First-principles data

Ru(0001) with 1 ML of H in fcc sites, O atom (in HO4Ru; bonded to H and Ru) of reacted RuO4 (turned into HO4Ru (with H from the slab, on Ru)), coverage 0.99 per nm²
functional: PBEsol ΔSCF on r2SCAN+rVV10 geometries
remark: its lab check passed, but had no case like this; other products may be lower
O 1s core-electron binding energy (CEBE) from E_F on a scale anchored to one measured line: 530.71 eV

a-InGaZnO₄ at a low density of 5.53 g/cm³, O atom (bonded to 1 In, 1 Ga and 1 Zn at 1.84 to 2.16 Å), defect-free, quenched sample 1
functional: LAK on r2SCAN geometries
remark: such values missed their lab check; a learned potential made the glass
¹⁷O C_Q: 4.25 MHz

amorphous SiO₂ with 4.1 OH/nm², reaction Ru(tmm)(CO)3 → Ru(tmm)(CO)2* + CO (Ru(tmm)(CO)3 = tricarbonyl(trimethylenemethane)ruthenium) at a full inhibitor layer of 1,2,4-triazole (bound by triazole + OH* → C2H2N3* + H2O; 3.4 per nm²), less one molecule per cell,, 1.45 nm² cell, gas at 10 Pa
functional: transition-state theory on optB88-vdW//r2SCAN+rVV10
remark: not checked against measurements; one patch of a glass that a learned potential made; the slab has a lower form; with estimated vibrations
log10 of the rate constant from the adsorbed state in s⁻¹ at 250 °C: -5.8

amorphous HfO₂ with 6.7 OH/nm², reaction O-H* + HfCp(NMe2)3 → O-Hf(C5H5)(NMe2)2* + HNMe2 (HfCp(NMe2)3 = (cyclopentadienyl)tris(dimethylamido)hafnium) at a full inhibitor layer of iodoethane (bound by EtI → C2H5* + I*; 1.7 per nm²), less one molecule per cell,, 1.19 nm² cell, gas at 10 Pa
functional: transition-state theory on HSE06-D3(BJ)//r2SCAN+rVV10
remark: not checked against measurements; one patch of a glass that a learned potential made; with estimated vibrations
log10 of the net rate per site in s⁻¹ at 150 °C, for this reaction in the absence of competing ones: 4.1
log10 of the net rate per site in s⁻¹ at 250 °C, for this reaction in the absence of competing ones: 4.1
log10 of the net rate per site in s⁻¹ at 350 °C, for this reaction in the absence of competing ones: 3.3